DFT results

r²SCAN on HSE06 geometries run on wurtzite GaN (space group P63mc), B on Ga's site next to Fe on Ga's site, charge -1, spin 2, about C1 symmetry, nucleus: Ga with 4 N at 1.92 to 1.96 Å, 3.18 Å from the atom with the most spin finished: ⁶⁹Ga quadrupole coupling constant = -7.82 MHz, local spin population from Voronoi analysis = 0.007 electrons
LAK on r²SCAN geometries run on amorphous oxide of In and Zn in the atomic ratio 5:1, In atom (bonded to 6 O at 2.05 to 2.34 Å), quenched sample no. 5, free of defects (remark: such values missed their lab check, which had only other elements; a learned potential made the glass) finished: C_Q (e²qQ/h) of ¹¹⁵In = 268 MHz
r²SCAN run on WSi2 (space group I4/mmm), C migration by the interstitial mechanism, at the highest saddle for diffusion in three dimensions, C next to 4 Si and 4 W finished: lower C vibrational frequency ħω normal to the jump path in a rigid host lattice = 61 meV, energy ħω of the higher of the two C modes transverse to the diffusion path (frozen lattice) = 61 meV
r²SCAN+rVV10 run on ordered In0.75Al0.25As (space group P-43m), Ca atom occupying an Al lattice site, ordered alloy finished: no. of unpaired e⁻ (charge 0) = 1, no. of unpaired e⁻ (charge -1) = 0.0
B3LYP-D4/C-PCM run on intermediate in the aqueous oxidation of the Si-C bond of SiF3-CH2SiH3 (a cluster model of SiC or SiCO) by peracetic acid, 3 further explicit waters, etchant at 1 mol/L, multistep oxidation; at this point: adduct finished: r(Si–C_leaving) = 1.892 Å
LAK on r²SCAN geometries run on amorphous 1:3:2 indium-gallium-zinc oxide, Ga atom (bonded to 4 O at 1.82 to 1.90 Å), quenched sample no. 6, free of defects (remark: such values missed their lab check; a learned potential made the glass) finished: C_Q(⁷¹Ga) = 15.3 MHz
optB88-vdW//rev-vdW-DF2 run on layer of adsorbed 2,4-pentanedionate on the Al-terminated (100) facet of NiAl, 1.49 nm² cell, acac: acetylacetonate (remark: not checked against measurements; a forced packing, past saturation) finished: integral formation energy per adsorbate at 4.0 nm⁻² coverage, vs. CH4(g), H2O(g) and H2(g) = 2.42 eV
r²SCAN ΔSCF on r²SCAN+rVV10 geometries run on uncovered (110) face of tantalum, Cl atom (in Cl3Ta; bonded to Ta) of reacted TaCl5 (split into Cl3Ta (on Ta) and 2 × Cl (on Ta)), 0.81 nm⁻² coverage (remark: not checked against measurements; other products may be lower) finished: ΔEB(Cl 2p3/2) + Φ(adsorbate-free surface), relative to the average over 5 Cl bonded to Ta in gaseous TaCl5 = -2.45 eV, initial-state part of the Cl 2p3/2 shift (relative to Cl bonded to Ta in gaseous TaCl5, a mean over 5 such atoms, after adding the adsorbate-free surface's work function) = -0.34 eV, final-state (screening) part of the Cl 2p3/2 shift (relative to Cl bonded to Ta in gaseous TaCl5, a mean over 5 such atoms, after adding the adsorbate-free surface's work function) = -2.11 eV
r²SCAN run on silicon dangling bond back-bonded to three oxygen atoms near the interface of SiO2 with Si(001), 3.1 Å into the amorphous SiO2 from interface 1, total charge 0, reaction: Si• + H2O → Si-OH + H (remark: one path at one site in one model; the bonds that change differ from those named; the released atom ends up bonded, not free; not checked against measurements) finished: apparent reaction barrier measured from the isolated neutral dangling bond and gaseous H2O = -0.19 eV, ΔEFS vs. DB⁰ + H2O(g) = -1.76 eV
PBEsol ΔSCF on r²SCAN+rVV10 geometries run on uncovered (111) face of gold, surface Au atom (bonded to 9 Au, and to Si of the adsorbate; 0.1 Å above the adsorbate-free surface's top heavy atom) beside the adsorbed product of the step SiH2Cl2 → SiH2Cl* + Cl*, 0.86 nm⁻² coverage (remark: its lab check passed, but had no case like this; the real surface's full reconstruction is left out; the product may have lower forms) finished: Au 4f7/2 core-level binding energy (CLBE, Fermi-level reference, aligned to one measured peak) = 84.26 eV, XPS chemical shift of Au 4f7/2 from the substrate component = 0.32 eV
RPBE//rev-vdW-DF2 run on HCHO adsorbed on Rh(111) precovered with 3.0 PF3 per nm², 1.01 nm² cell (remark: the same calculation in rev-vdW-DF2 missed its lab check on clean surfaces) finished: adsorption energy E_ads (negative = bound) = -0.28 eV, E_ads − E_ads(clean surface), positive if weaker = 0.06 eV
RPBE ΔSCF on r²SCAN+rVV10 geometries run on (111) surface of iridium with 25% of its fcc hollows occupied by oxygen in a 2×2 superstructure, C atom (bonded to 2 H and 2 C; one of 5 alike) of intact adsorbed (1,5-cyclooctadiene)(ethylcyclopentadienyl)iridium, 0.98 nm⁻² coverage (remark: its lab check passed, but had no case like this; the hole is probably overscreened in this small cell; a charge-transfer final state, so the main line may lie higher) finished: C 1s core-level binding energy (CLBE, Fermi-level reference, aligned to one measured peak) = 285.47 eV
RPBE//r²SCAN+rVV10 run on H-precovered InN(0001), reaction Al(CH3)3(g) + H* → Al(CH3)2* + CH4(g) (exchange with a surface group; the molecule's C atom bonds to the surface group's H atom, and the rest of the molecule stays on the surface) at a surface In atom, 75% H coverage of the top-layer atoms, lateral cell area 1.30 nm² (remark: not checked against measurements; a carrier lies partly on the slab's underside; the barrier may be largely the molecule's release from another site; the product isn't quite the equation's) finished: Ea,rev (from adsorbed products) = 1.60 eV
PBE0-D3(BJ)/SMD//B3LYP-D4 run on Si-H bond scission in SiH2(SiH3)-H by HF2⁻ and NH4⁺ in aqueous solution (model of silicon), 3 additional explicit water molecules, 1 M preassociated etchant, associative pathway (remark: this method missed its lab check; the change with temperature is unreliable) finished: base-10 logarithm of the per-bond Eyring rate in s⁻¹ at 80 °C and a pre-associated etchant concentration of 1 mol L⁻¹ = 0.9
r²SCAN run on amorphous oxide of Ga and Zn in the atomic ratio 2:1, O atom (bonded to 2 Ga and 1 Zn; 2.66 Å from the defect) at interstitial H (charge -1; as H on metal; nearest metals Zn at 1.6 Å, Ga at 1.8 Å, Ga at 2.9 Å, Zn at 3.1 Å and Zn at 3.2 Å) (remark: not checked against measurements; a learned potential made the glass; usually not the lowest form at this charge; without the cell's charged background, about 0.2 eV higher per unit of positive charge; with the core hole its sign may differ) finished: initial-state O 1s binding energy relative to the average for oxygen in the defect-free film = -0.23 eV, O 1s BE shift (initial state only, same atom, defective minus pristine) = -0.10 eV
harmonic transition-state theory on r²SCAN+rVV10//rev-vdW-DF2 run on the reaction Sc(Me-amd)Cp2* → Sc(Me-amd)(Cp)* + (Cp)* on Sc/Si-terminated ScSi(010) (axes c < a < b), Me-amd: N,N'-dimethylacetamidinate (remark: the same calculation in rev-vdW-DF2 missed its lab check on barriers; an adsorbate's ring lies on the surface, and has nearly left its metal) finished: log10 of the rate constant of the forward reaction in s⁻¹ at 200 °C = 12.5, log10 of the rate constant of the forward reaction in s⁻¹ at 300 °C = 12.6, log10 of the rate constant of the forward reaction in s⁻¹ at 400 °C = 12.7
HSE06-D3(BJ)//r²SCAN+rVV10 run on Si0.5Ge0.5(100)(2×1) with two Cl per dimer (one on each atom), etch step (*Ge)2SiCl2 + H(g) → (*Ge)SiHCl2 + *Ge• (H• breaking the Si-Ge back bond, from the Si side; once the site has reacted with 1 Cl2), site with one Si having initial d(Si–Cl) = 2.03, 2.09 Å and d(Si–Ge) = 2.37, 2.43 Å, breaking the 2.43 Å bond, cell area 1.22 nm² (remark: includes the strain of a crowded layer; its k-points omit Γ, so the gap may be too wide; one random arrangement of the alloy; the saddle may be that of another motion) finished: calculated E_gap (thin slab, incl. surface states, TS) = 1.88 eV
HSE06 at r²SCAN's lattice run on CuAu-I ordered In0.5Ga0.5As (space group P-4m2), Be atom occupying a Ga lattice site, In and Ga in alternate (001) planes (the real alloy is mostly random), charge -1, D2d symmetry, local vibrational mode: the 2nd highest of 2 finished: harmonic mode frequency ω (64-site supercell, Brillouin zone sampled at one point) = 435 cm-1
HSE run on K adatom on a freestanding GaSe monolayer (remark: such values missed their lab check) finished: (+/-) thermodynamic transition level above the valence band edge = 2.50 eV, (+/-) thermodynamic transition level below the conduction band edge = 0.35 eV, CTL (+1/-1) w.r.t. vacuum = -3.82 eV
r²SCAN on HSE06 geometries run on monoclinic Ga2O3, complex of a Li atom occupying a Ga lattice site and a S atom occupying an O lattice site, charge -1, spin 1/2, on the Ga site with 4 O at a mean 1.84 Å and the O site with 3 Ga at a mean 1.91 Å, about Cs symmetry, nucleus: O with 2 Ga at 1.79 to 1.84 Å and 1 Li at 1.82 Å, 2.86 Å from the atom with the most spin, mean of 2 alike (remark: this charge is never the stable one; in a test radical the isotropic part was over 25% off the all-electron value) finished: ¹⁷O isotropic hyperfine coupling constant = -23.4 MHz, anisotropic ¹⁷O hyperfine coupling constant b (A∥ = a + 2b) = -13.1 MHz
r²SCAN+rVV10 run on Sb_6 cluster on 1L-MoTe2, best structure from the search, no reaction with the substrate (remark: this method missed its lab check) finished: −E_form per atom of the adsorbed cluster, relative to isolated adatoms (positive = stable) = 1.97 eV, E_(N−1) + E1 − EN (adsorbed clusters and isolated adatom) = 2.43 eV, Eb/n relative to isolated gas-phase atoms (positive = bound) = 2.37 eV, fragmentation energy into adsorbed clusters of 4 and 2 atoms = 1.38 eV, fragmentation energy into adsorbed clusters of 3 and 3 atoms = 2.45 eV
r²SCAN-D4/SMD//B3LYP-D4 with 12 explicit outer waters run on reaction [In(H2PO4)2(H2O)4]⁺ + H2PO4⁻ ⇌ [In(H2PO4)3(H2O)3] + H2O in water, ligand, in any protonation state: phosphate (remark: the same calculation in ωB97M-V/SMD missed its lab check; the method's mean absolute error on like measurements is 2.9 log units) finished: log10 of the complex formation constant at 25 °C = -1.2
RPBE run on diffusion of the interstitial F along the coincidence interface of tetragonal MoSi2(110) with Si-terminated 3C-SiC(111), matched at 4:9 surface cells, rotated by 0.1°, SiC strained by -2% and -2.3% (remark: the same calculation in r2SCAN missed its lab check; an idealized interface) finished: diffusion barrier along [-111] = 1.57 eV, migration energy in the plane, orthogonal to [-111] = 1.65 eV, migration barrier along the easiest direction, referenced to bulk = 1.28 eV, migration barrier in the easiest direction minus the bulk's, plus the segregation energy = -3.02 eV
HSE06 ΔSCF on r²SCAN geometries run on amorphous 3:1:2 indium-gallium-zinc oxide, Zn atom (with a share of the trapped electrons; neighbours O at 1.99, 2.03 and 2.07 Å; nearest metal Ga at 2.49 Å; 1.48 Å from the defect) at an O vacancy with one H 3.6 Å away (charge -1; as H on metal; the missing O was bonded to 3 In and 1 Ga; the metals nearest to the vacant site are Zn at 1.5 Å, Ga at 1.6 Å, In at 2.5 Å, Zn at 2.8 Å and Zn at 3.5 Å) (remark: not checked against measurements; a learned potential made the glass; it may ionize in a larger cell; metals trap two of the electrons, and in HSE06 such forms are almost never as stable as charge +1; without the cell's charged background, about 0.2 eV higher per unit of positive charge) finished: EB(Zn 2p) − ⟨EB(Zn 2p, defect-free film)⟩ = -0.09 eV